Calculated properties

formula  system  method  remark  result
gas-phase oxidative addition of CH₃OH to Ru(C₆H₆) to form RuH(C₆H₆)(CH₃O)  -  PBE0-D3(BJ)//ωB97X-D3(BJ) (ωB97X-V for some structures)  the same calculation in ωB97M-V missed its lab check on activation energies  activation enthalpy at 298 K (from separated reactants, singlet path) -2.4 kJ/mol
gas-phase oxidative addition of SiH₂Cl₂ to W(CO)₅ to form W(SiH₂Cl)Cl(CO)₅  -  PBE0-D3(BJ)//ωB97X-D3(BJ) (ωB97X-V for some structures)  the same calculation in ωB97M-V missed its lab check on activation energies  activation enthalpy at 298 K (from separated reactants, singlet path) -5.1 kJ/mol
gas-phase reaction ZnH(NEt2) → ZnH2 + EtN=CHMe  -  CCSD(T)//PBE0-D3(BJ)  not checked against measurements  activation enthalpy at 298 K (one step) 163.2 kJ/mol
gas-phase reaction Ru(cymene) + Si(OH)(NH2)3 → RuH(OSi(NH2)3)(cymene)  second reactant: a molecular model of a silanol on nitride; surface modeled: silicon nitride; cymene: p-cymene  ωB97M-V//ωB97X-D3(BJ) (ωB97X-V for some structures)  not checked against measurements; another of the model's groups binds in the highest saddle, which may lie too low  activation enthalpy at 298 K (from separated reactants, triplet path) -6.9 kJ/mol
gas-phase reaction Al(NEt2)3 + H2S → Al(NEt2)2(SH) + HNEt2  -  ωB97M-V//PBE0-D3(BJ)  not checked against measurements; the reactants first form a complex; the barrier from the reactants' complex may be much higher  activation enthalpy at 298 K (one step, from separated reactants) -12.8 kJ/mol; Gibbs energy of activation at 298 K and 1 bar (one step, from separated reactants) 36 kJ/mol; Gibbs energy of activation at 500 K and 1 bar (one step, from separated reactants) 69 kJ/mol; Gibbs energy of activation at 700 K and 1 bar (one step, from separated reactants) 103 kJ/mol
the gas-phase reaction GeH3(NHMe) → GeH2 + MeNH2  -  CCSD(T)//PBE0-D3(BJ)  not checked against measurements  activation enthalpy at 298 K (one step) 227.1 kJ/mol
gas-phase reaction Si(NHEt)(OMe)3 → SiH(OMe)3 + HN=CHMe  -  ωB97M-V//PBE0-D3(BJ)  not checked against measurements  activation enthalpy at 298 K (one step) 314.4 kJ/mol; Gibbs energy of activation at 298 K and 1 bar (one step) 319 kJ/mol; Gibbs energy of activation at 500 K and 1 bar (one step) 321 kJ/mol; Gibbs energy of activation at 700 K and 1 bar (one step) 322 kJ/mol
the gas-phase oxidative addition RhCl(PF3)2 + CH4 → RhH(CH3)Cl(PF3)2  -  PBE0-D3(BJ)//ωB97X-D3(BJ)  the same calculation in ωB97M-V missed its lab check on activation energies; part of the path wasn't followed, so the barrier may be higher  activation enthalpy at 298 K (from separated reactants, singlet path) 53.8 kJ/mol
protonolysis reaction TaF₅(g) + HCl(g) → TaClF₄(g) + HF(g)  -  CCSD(T)//ωB97X-D3(BJ)  the same calculation in ωB97M-V missed its lab check on activation energies; the saddle lies below the separated products; its basis overbinds saddles with such heavy atoms, so the barrier is probably too low  activation enthalpy at 298 K (from separated reactants, singlet path) 18.4 kJ/mol
gas-phase reaction ZnH2 + H2S → ZnH(SH) + H2  -  ωB97M(2)//PBE0-D3(BJ)  not checked against measurements; the barrier from the reactants' complex may be much higher  activation enthalpy at 298 K (one step, from separated reactants) 68.6 kJ/mol
gas-phase reaction CoCp(CO) + Si(NH2)4 → CoH(NHSi(NH2)3)Cp(CO)  second reactant: a molecular model of an amino group; surface modeled: silicon nitride  r²SCAN-D4//ωB97X-D3(BJ)  not checked against measurements  activation enthalpy at 298 K (from separated reactants, singlet path) 38.7 kJ/mol
gas-phase reaction SnH3(NEtMe) → SnH2 + HNEtMe  -  ωB97M-V//PBE0-D3(BJ)  not checked against measurements  activation enthalpy at 298 K (one step) 188.8 kJ/mol; Gibbs energy of activation at 298 K and 1 bar (one step) 188 kJ/mol; Gibbs energy of activation at 500 K and 1 bar (one step) 189 kJ/mol; Gibbs energy of activation at 700 K and 1 bar (one step) 189 kJ/mol